DFT results

[HSE06-D3(BJ)//r2SCAN+rVV10 with a ωB97M-V cluster correction] H-terminated Ge(100)-(2×1) with one H per dimer atom, reaction Ge-H* + WF6 → Ge-F* + WHF5 (ligand's swap with surface hydrogen), lateral cell area of 1.28 nm² (remark: not checked against measurements): adsorption energy before reaction (negative if bound) = -0.39 eV, reaction energy (from the separated reactants to the separated products) = 1.16 eV, reaction energy (from the separated reactants to the adsorbed products, before desorption) = 0.22 eV, desorption energy of the gaseous product = 0.94 eV
[r2SCAN+rVV10] α-cristobalite SiO2(101) surface with 4.9 single silanol groups/nm², reaction O-In(NMe2)2* + NH3 → O-In(NH2)(NMe2)* + HNMe2 (co-reactant's ligand exchange; following O-H* + In(NMe2)3 → O-In(NMe2)2* + HNMe2; the grafted In is bonded to one O and one OH of the surface), lateral cell size 1.63 nm² (remark: not checked against measurements; the starting surface has a lower form): adsorption energy before reaction (negative if bound) = -0.89 eV, reaction energy (from the separated reactants to the separated products) = 0.72 eV, reaction energy (from the separated reactants to the separated products, at the best site found) = -0.01 eV, reaction energy (from the separated reactants to the adsorbed products, before desorption) = -0.58 eV, desorption energy of the gaseous product = 1.30 eV
[r2SCAN+rVV10] H-terminated Si(100)-(2×1) with one H per dimer atom, reaction Si-H* + Al(OMe)3 → Si-Al(OMe)2* + MeOH (ligand exchange on a hydrogen-ended surface), lateral cell size 1.18 nm² (remark: not checked against measurements): adsorption energy before reaction (negative if bound) = -0.62 eV, reaction energy (from the separated reactants to the separated products) = 0.65 eV, reaction energy (from the separated reactants to the adsorbed products, before desorption) = -0.62 eV, desorption energy of the gaseous product = 1.27 eV